{"compound": "rhombohedral Tl7Th6F31", "space_group": "R3, no. 146", "system": "element: F", "method": "PET-MAD, harmonic, on a structure that the potential relaxed and DFT didn't", "lowest zone-center optical phonon frequency (MLIP, imaginary shown as negative) [1/cm]": 31, "highest zone-centre mode wavenumber from an ML force field neglecting LO/TO splitting [1/cm]": 516, "lowest phonon frequency at cell-doubling wavevectors from a machine-learning potential (negative if imaginary) [1/cm]": 21, "largest imaginary phonon frequency from a machine-learning potential (given as negative, 0 if none) [1/cm]": 0, "highest phonon frequency from a machine-learned interatomic potential [1/cm]": 520, "MLIP-predicted mean phonon wavenumber [1/cm]": 191}
{"compound": "orthorhombic VF4", "space_group": "Pmna, no. 53", "method": "r²SCAN+U+rVV10", "remark": "without scattering by spins", "κ_ph,a (300 K, r2SCAN+U BTE) [W/m-K]": 6.85, "κ_lat,b (300 K, BTE, r²SCAN+U) [W/m-K]": 1.31, "c-axis lattice thermal conductivity at 300 K from the Boltzmann transport equation with r2SCAN+U [W/m-K]": 4.69, "average κ_L at 300 K without isotope scattering (r2SCAN+U, phonon BTE) [W/m-K]": 4.28, "highest directional κ_L at 300 K (vdW-corrected r²SCAN+U) [W/m-K]": 6.8}